DFT results

With RPBE//rev-vdW-DF2, we obtain for H2O adsorbed on Mo(110) precovered with 2.3 acac per nm² (1.75 nm² cell, acac: acetylacetonate) (remark: the same calculation in rev-vdW-DF2 missed its lab check on clean surfaces; the layer has a lower arrangement that the search missed) an adsorption energy (negative if bound) of -0.29 eV.
With r²SCAN+rVV10//rev-vdW-DF2, we obtain for O2 adsorbed on the Ru(10-15) surface with 1.8 preadsorbed Cp ligands per nm² (cell cross-section 1.69 nm^2) (remark: the same calculation in rev-vdW-DF2 missed its lab check on clean surfaces; the program warned about an electronic state; an adsorbed state may be short-lived; only a state on top of the layer, and a chemisorbed one may have been missed; it may split as it lands) an adsorption energy (negative if bound) of -0.22 eV.